Calculated properties

Calculations on B1 N2 Na1 Zn1 [I-4m2] with HSE yield a computed least direct gap of 3.69 eV, a density of 3.52 g/cm³ and an energy above competing phases of 254 meV/atom.